Simulation summary

## AlBAs2 (space group No. 160)
HSE06 results
remark: doubtful: it includes the strain energy of another functional's geometry
ΔEf: -0.15 eV/atom

## ordered CaMgSi0.25Ge0.75 (space group No. 107)
SevenNet-0 (machine-learned potential) results
ΔEf: -0.54 eV/atom

## WMo2La3N6 (space group No. 12)
HSE06 results
ΔEf: -1.02 eV/atom

## Ga2Ni2Ca (space group No. 139)
MACE-MPA-0 (machine-learned potential) results
ΔEf: -0.39 eV/atom

## Cu4Pd8Sc3Y (space group No. 71)
BEEF-vdW results
remark: doubtful: it includes the strain energy of another functional's geometry
ΔEf: -0.65 eV/atom

## Cd3HgMg2O6 (space group P1)
PBEsol results
ΔEf: -1.46 eV/atom

## CdAl2Ga6Pd6 (space group No. 148)
r2SCAN results
ΔEf: -0.57 eV/atom

## TaRu5Si4 (space group P4/mmm)
r2SCAN results
ΔEf: -0.62 eV/atom